Calculated properties

Compound & System & Functional & Remark & Result \\
\hline
dissociation step *Al(CH$_{3}$)Cl → *AlCl + *CH$_{3}$ on the (100) facet of Rh & - & harmonic transition-state theory on r²SCAN+rVV10//rev-vdW-DF2 & the same calculation in rev-vdW-DF2 missed its lab check on barriers; the saddle is mainly another motion than the bond's breaking & log10 of the forward rate constant in s⁻¹ (200 °C) 9.9; log10 of the forward rate constant in s⁻¹ (300 °C) 10.2; log10 of the forward rate constant in s⁻¹ (400 °C) 10.4; log10 of the backward rate constant in s⁻¹ (300 °C, per site at unit coverages) 6.0 \\
*MoO$_{2}$I$_{2}$ → *MoOI$_{2}$ + *O on NH*-precovered Mo(110), 10.7 NH* nm⁻² & 1.12 nm² cell & harmonic transition-state theory on r²SCAN+rVV10//rev-vdW-DF2 & the same calculation in rev-vdW-DF2 missed its lab check on clean surfaces' barriers; the layer rearranges into a higher form than its reference, and a lower one may exist; the saddle has no imaginary mode on a rigid slab; may be too fast, as any rise to the separated fragments isn't counted & log10 of the forward rate constant in s⁻¹ (200 °C) 8.5; log10 of the forward rate constant in s⁻¹ (300 °C) 9.1; log10 of the forward rate constant in s⁻¹ (400 °C) 9.6 \\